First-principles data

Q: What does DFT-r2SCAN give for monoclinic Tb₄N₂Se₃ (C2/m)?
A: The formation energy from the elements is -2.13 eV/atom.